With HSE06, we obtain for RhAg (P-3m1) a calculated Eg of 0.00 eV. With r²SCAN, we obtain for NaAgS (Cmme) a cell volume per atom of 23.9 Å³ per atom.